At the HSE06-D3(BJ)//r²SCAN+rVV10 level, the etch step (*N)2(*NH)Si(OH) + H2O(g) + H2O(g) → (*N)(*NH)Si(OH)2 + *NH + H2O(g) (H2O breaking the Si-N back bond (to *N), with a second H2O as the proton's relay) on β-Si3N4(0001) with NH2 and NH coverages of 6.0 and 6.0 nm⁻² (supercell cross-section 1.50 nm²) (remark: not checked against measurements; a better way to the gas may need less) shows a desorption energy of the gas-phase product of 0.31 eV.
At the RPBE on rescaled r²SCAN geometries level, one additional O atom incorporated in an amorphous W4N matrix (one simulation cell, highest-energy saddle on the lowest-barrier system-spanning path, near neighbours W 1.93, 1.95, 2.16, 2.19 Å, without ZPE) (remark: not checked against measurements; a site's energy may be too low, if the glass itself settled; a most stable site has a host atom moved to another place, and a lower one may have been missed; for H in metallic glasses such barriers are mostly above the measured ones; a learned potential made the glass) shows an activation energy for diffusion of 2.05 eV.
At the harmonic transition-state theory on rev-vdW-DF2 level, the reaction MoO2Cl2* → MoOCl2* + O* on Si-terminated tetragonal MoSi2(112) precovered with 6.5 CH3 per nm² (1.24 nm² cell) (remark: this method missed its lab check on clean surfaces' barriers; the surface itself rearranges; the layer rearranges into a higher form than its reference, and a lower one may exist; it may split as it lands; the layer has a lower arrangement that the search missed; may include a further rebuilding of the surface; may be too fast, as any rise to the separated fragments isn't counted) shows a log10 of the forward rate coefficient in s⁻¹ at 200 °C of 7.1, a log10 of the forward rate coefficient in s⁻¹ at 300 °C of 8.1 and a log10 of the forward rate coefficient in s⁻¹ at 400 °C of 8.8.
At the optB88-vdW//rev-vdW-DF2 level, the reaction AlClF* → AlCl* + F* on Al-terminated Ni2Al3(10-11) (remark: the same calculation in rev-vdW-DF2 missed its lab check) shows an energy barrier for the surface reaction from the adsorbed initial state of 0.34 eV.
At the r2SCAN meta-GGA level, a self-supporting film (orientation (001), thickness 2.14 nm) of tetragonal Ru2Al3 (I4/mmm) (15-atomic-layer slab, Al-terminated on both sides, unrelaxed spacing of 1.26 Å to the subsurface Ru layer) shows a DOS at E_F of 0.206 states/(eV atom).
According to HSE06 ΔSCF, an Al atom (bonded to 3 O at 1.75 to 1.77 Å and 1 H at 1.75 Å; bonded to the added H; 0.5 Å into the amorphous Al2O3 from the interface) at an O vacancy with added H (charge +1; 0.9 Å into the amorphous Al2O3 from the interface) in a stack of amorphous Al2O3 layer on beta-Ga2O3(-201) (remark: atoms' shifts narrowly missed their lab check; one small model of the interface; the glass has partly ordered; the frozen core made Al's shifts 12% off in test molecules) has a change in the same atom's Al 2p binding energy on introducing the defect of 0.70 eV.
At the r²SCAN on HSE06 geometries level, a nearest-neighbor Al_In–Mg_In pair in bixbyite diindium trioxide (Ia-3) (charge 0, spin 1/2, on the In site with 6 O at a mean 2.18 Å and the In site with 6 O at a mean 2.19 Å, about C1 symmetry, nucleus: O with 1 Al at 1.97 Å and 2 In at 2.26 to 2.35 Å, with the most spin) (remark: a lower, rearranged state exists; in a test radical the isotropic part was over 25% off the all-electron value) shows a ¹⁷O A_iso of -83.1 MHz and an electron–nuclear dipolar coupling constant T for ¹⁷O (A∥ = A_iso + 2T) of -102 MHz.
According to harmonic transition-state theory on optB88-vdW//rev-vdW-DF2, the reaction step from Al(CH3)3* and WBr5* to Al(CH3)3Br* and WBr4* on the W(110) facet (remark: the same calculation in rev-vdW-DF2 missed its lab check on barriers; a bond is so stretched that an adsorbate may be little more than its pieces; only an estimate, as no saddle converged) has a log10 of the backward rate constant in site⁻¹ s⁻¹ at 300 °C and unit coverages of 2.5.
According to r²SCAN+rVV10//rev-vdW-DF2, Ni(CH3CH(CH2)CH3)Cl adsorbed on Al-terminated NiAl(100) (remark: the same calculation in rev-vdW-DF2 missed its lab check) has an E_form using solid Ni and CH4, HCl and H2 gases as references of -0.37 eV.
According to HSE06 hybrid DFT, Pt_Si in 3C-carborundum (3C polytype, charge +1, spin 1/2, about C1 symmetry, nucleus: Si with 4 C at 1.86 to 1.88 Å, 3.12 Å from the atom with the most spin) (remark: the isotropic part lacks core polarization) has a Si-29 contact hyperfine constant of 12.9 MHz and a b(²⁹Si) (A∥ = a + 2b) of 0.40 MHz.
According to GGA-PBEsol, the band of the bend of OH bonded to three Al (the higher in wavenumber of 2 such; one mode per cell) at the reacting site before the step O-H* + HfCl4 → O-HfCl3* + HCl on amorphous Al2O3 with a surface OH density of 7.2 nm⁻² (supercell cross-section 1.1 nm²) (remark: such values missed their lab check in r2SCAN+rVV10; one small patch, and a learned potential made the glass; other bonds also changed, which the equation doesn't show) has a ν̃_harm of 1399 1/cm.
At the G0W0@ωB97X-D3(BJ)//ωB97X-D3(BJ) level, gaseous Mg(NH2)2 (name: diamidomagnesium) shows a BE of occupied level 1 (levels counted from the highest, degeneracies grouped) of 8.9 eV.
At the r²SCAN+rVV10 level, the band of the scissor of NH2 bonded to Hf (one mode per cell) at the reacting site after the step O-HfBr3* + NH3 → O-HfBr2(NH2)* + HBr (earlier: HfBr4 binds at O-H and loses Br as HBr) on α-cristobalite SiO2(101) with 4.9 single silanols per nm² (1.6 nm² cell) (remark: such values missed their lab check in r2SCAN+rVV10; the product may have lower forms) shows a ν̃_harm of 1534 1/cm and a harmonic frequency of the deuterated isotopologue (D replacing H) of 1140 1/cm.
At the r2SCAN meta-GGA level, the 13 O atoms (those within 4 Å of the defect) at an O vacancy holding one H (charge -1; as H on metal; the missing O was bonded to 1 Ga and 3 Zn; nearest metals Zn at 1.8 Å, Zn at 1.9 Å, Zn at 1.9 Å, Ga at 2.3 Å and Zn at 3.2 Å) in amorphous gallium zinc oxide with an atomic Ga:Zn ratio of 1:2 (remark: not checked against measurements; a learned potential made the glass; metals trap two of the electrons, and in HSE06 such forms are almost never as stable as charge +1; without the cell's charged background, about 0.2 eV higher per unit of positive charge) shows an initial-state contribution to the mean oxygen 1s binding-energy shift from the same atoms in the absence of the defect of -0.17 eV.
At the r²SCAN-D4//rev-vdW-DF2 level, solid Y(hfac)3(C4H6N2)2 (C4H6N2 has SMILES Cn1ccnc1) (ordered C2/c representation of a disordered molecular crystal, 2-formula-unit primitive cell, hypothetically packed as in the analogous Dy compound) (remark: the same calculation in rev-vdW-DF2 missed its lab check on differences between like compounds; melting and decomposition are ignored; this method overstates metal-organics' vapor pressures, on average over tenfold; a very soft mode may overstate the entropy and pressure) shows a log10(p_vap/Pa) at 25 °C of -3.9, a log10(p_vap/Pa) at 75 °C of -0.1, a log10(p_vap/Pa) at 125 °C of 2.8, a log10(p_vap/Pa) at 175 °C of 5.0 and a T_sub(P_vap = 1 Torr) of 385 K.
According to PBEsol ΔSCF on r²SCAN+rVV10 geometries, a surface O atom (bonded to 2 La, and to Ta of the adsorbate; level with the adsorbate-free surface's top heavy atom) beside the adsorbed product of the step O-Ta(NMe2)4* + H2O → O-Ta(NMe2)3(OH)* + HNMe2 (earlier: Ta(NMe2)5 binds at O-H and loses NMe2 as HNMe2) on hydroxylated hexagonal La2O3(0001), with 10.0 OH per nm² (coverage 0.83 per nm²) (remark: its lab check passed, but had no case like this; one of several forms of this termination; the surface is metastable, as it has a lower form; the product may have lower forms; a little less sure, as it converged slowly) has an O 1s binding energy (referenced to the vacuum level of the adsorbate-free surface, calibrated to one measured line) of 532.93 eV.
According to DD-PBE0 on HSE06 geometries, Cr_Si in sinoite (disilicon dinitride oxide) (charge 0, spin 1, about C1 symmetry, nucleus: Cr with 1 O at 1.73 Å and 3 N at 1.82 to 1.84 Å, part of the defect and with the most spin) (remark: not checked against measurements) has a ⁵³Cr quadrupolar coupling constant C_Q of -4.22 MHz.
According to TASK on r²SCAN geometries, Zn2SnO4 (P4122) with substitutional W_Zn on 3.12% of Zn sites, 7.7×10²⁰ /cm³ (neutral dopants periodically arranged on sites of symmetry 2 with 6-fold oxygen coordination, undoped lattice constants from r2SCAN, SOC omitted) (remark: not checked against measurements) has a Fermi energy measured from the bottom of the conduction band of 0.873 eV.
According to r²SCAN+rVV10//rev-vdW-DF2, IrF6 adsorbed on Si-terminated IrSi(011) (axes b < a < c) precovered with 3.8 N(CH3)2 per nm² (cell cross-section 1.57 nm^2) (remark: the same calculation in rev-vdW-DF2 missed its lab check on clean surfaces; the layer rearranges into a higher form than its reference, and a lower one may exist) has an adsorbate binding energy (negative = attractive) of -5.20 eV.
At the r²SCAN on HSE06 geometries level, a nearest-neighbor Mg_Al–Ti_Al pair in wurtzite aluminium nitride (charge -1, spin 1/2, about Cs symmetry, nucleus: N with 2 Al at 1.84 Å, 1 Ti at 1.90 Å and 1 Mg at 2.07 Å, 1.9 Å from the atom with the most spin) shows a C_Q(¹⁴N) of -0.73 MHz and a ∫(ρ↑ − ρ↓) dV over the atom's Voronoi cell of -0.011 electrons.
At the r²SCAN with semicore states level, an In atom (bonded to 6 O at 2.06 to 2.36 Å) in amorphous indium gallium oxide with an atomic In:Ga ratio of 3:1 (defect-free, melt-quenched sample 8) (remark: such values missed their lab check, which had only other elements; a learned potential made the glass) shows a nuclear quadrupole interaction constant C_Q(¹¹⁵In) of -214 MHz.
At the RPBE ΔSCF on r²SCAN+rVV10 geometries level, an O atom (bonded to C and Si) of intact adsorbed (3-aminopropyl)triethoxysilane on bare Ru(0001) slab (θ = 0.63 nm⁻²) (remark: not checked against measurements; the hole is probably overscreened in this small cell; a charge-transfer final state, so the main line may lie higher) shows a core-level O 1s binding-energy shift (relative to O bonded to C and Si in gaseous APTES, after adding the adsorbate-free surface's work function) of 0.91 eV.
At the transition-state theory on r²SCAN+rVV10 with RPBE's prefactor level, a single Ni adatom at a B step (with a triangular microfacet) of Co(0001) (remark: this method missed its lab check on barriers) shows a single-path hop rate of a step-attached adatom along the step foot at 25 °C of 1.2e+07 s⁻¹, a single-path hop rate of a step-attached adatom along the step foot at 100 °C of 1.3e+08 s⁻¹, a single-path hop rate of a step-attached adatom along the step foot at 250 °C of 2e+09 s⁻¹ and a single-path hop rate of a step-attached adatom along the step foot at 400 °C of 9.4e+09 s⁻¹.
According to RPBE at r²SCAN's lattice, Mg on Sc's site next to N on O's site in cubic Sc2O3 (Ia-3) (charge 0, C1 symmetry) has a N–O bond length at the defect of 1.561 Å and an average Mg–O bond length over 2 bonds to the defect Mg of 2.009 Å.
According to HSE06 hybrid DFT, a vacancy of Hf in HfZrO4 (Pc) (net spin 0 μB at charge 0 and 1 μB at charge -1) (remark: the same atoms are lower as another defect; a lower electronic state was found; the carrier changes its orbital on the way; one vibration describes it poorly; such barriers missed their lab check, and real ones can be far lower) has an electron capture barrier from Marcus theory (initial charge state 0) of 0.06 eV.
According to HSE06 ΔSCF on r²SCAN geometries, a nearest-neighbor Ta_Zr–V_Zr pair in monoclinic zirconium(IV) oxide (charge -3, atom: Ta with 7 O at 1.84 to 2.35 Å, part of the defect) (remark: such values missed their lab check, which had only other elements; the frozen core may make Ta's shifts 10 to 20% too large) has a Ta 4f core-level binding energy shift relative to substitutional Ta on the Zr site in charge state +1 of -1.12 eV.
According to r2SCAN meta-GGA, an O atom (bonded to 3 In and 1 Ga; 3.12 Å from the defect) at an O vacancy (charge +2; the missing O was bonded to 2 In and 1 Ga; nearest metals In at 1.6 Å, Ga at 2.6 Å, In at 2.6 Å, Ga at 3.1 Å and Ga at 3.6 Å) in amorphous indium gallium oxide with an atomic In:Ga ratio of 1:2 (remark: not checked against measurements; a learned potential made the glass; includes a lasting rearrangement of the glass; without the cell's charged background, about 0.2 eV higher per unit of positive charge; with the core hole its sign may differ) has an initial-state oxygen 1s core-electron binding energy minus its mean value in the film without defects of 0.25 eV and an O 1s binding energy shift without final-state effects, relative to the same atom in the absence of the defect of 0.12 eV.
According to r2SCAN meta-GGA, Mn on Ga's site next to interstitial N in wurtzite GaN (P63mc) (charge -1, Cs symmetry, atom: the defect's N, with 1 N, 2 Ga and 1 Mn as neighbours) has an Einstein frequency along the stiffest axis (all other atoms fixed) of 896 1/cm, a ν̃_E (intermediate-stiffness axis, all other atoms fixed) of 539 1/cm and a single-atom vibrational frequency in the softest direction with all other atoms frozen of 476 1/cm.
At the harmonic transition-state theory on optB88-vdW//rev-vdW-DF2 level, the reaction SiH3CH3* → SiH2CH3* + H* on Si-terminated TaSi2(10-12) precovered with 6.5 I per nm² (1.53 nm² cell) (remark: the same calculation in rev-vdW-DF2 missed its lab check on clean surfaces' barriers; the surface itself rearranges; an adsorbed state may be short-lived; the barrier may be far too high, as the path may not begin at the reactant's lowest pose; the layer rearranges into a higher form than its reference, and a lower one may exist; the search may have missed a lower arrangement of the layer; the barrier may be far too high, as the top wasn't joined to the reactant; getting through the layer probably has a higher barrier; no saddle, as the path falls straight to the products) shows a log10 of the forward rate coefficient in s⁻¹ at 200 °C of -5.6, a log10 of the forward rate coefficient in s⁻¹ at 300 °C of -3.0 and a log10 of the forward rate coefficient in s⁻¹ at 400 °C of -1.1.
At the ωB97M-V/SMD//B3LYP-D4 level, the aqueous cleavage of the Si-O bond of Si(C3H7)(OH)2-OSiH3 (a cluster model of a low-k film or a silane's monolayer) by water (helped by H3PO4) (with 3 extra explicit water molecules and 1 M etchant, via an associative route) (remark: this method missed its lab check) shows an E_elec(PC) rel. to isolated reactants of -31.8 kJ mol⁻¹.
At the PBEsol on HSE06 geometries level, Sc on Mg's site next to Ti on Mg's site in MgO (Fm-3m) (charge +1, spin 1, about C2v symmetry, nucleus: O with 5 Mg at 2.08 to 2.12 Å and 1 Ti at 2.16 Å, 2.16 Å from the atom with the most spin, mean of 2 alike) shows a ¹⁷O A_iso of 1.42 MHz, an electron–nuclear dipolar coupling constant T for ¹⁷O (A∥ = A_iso + 2T) of -1.23 MHz and a ∫(ρ↑ − ρ↓) dV over the atom's Voronoi cell of 0.038 electrons.
At the PW6B95-D3(BJ)//ωB97X-D3(BJ) level, an intermediate of the gas-phase ligand exchange Cu(dmap)2 + SiH2Cl2 → CuH(dmap) + SiHCl2OCH(CH2N(CH3)2)(CH3) (doublet, with both the old and the new bonds; dmap: 1-dimethylamino-2-propoxide) (remark: not checked against measurements) shows a H_rel (298 K, separated reactants as zero) of -62.9 kJ mol⁻¹.